First-principles data

Within PBEsol+D3, Te2AsPCl2 in Pm is found to have a ΔE_mix vs. P3m1 TeAsCl and P3m1 TePCl of 2.525 meV per atom.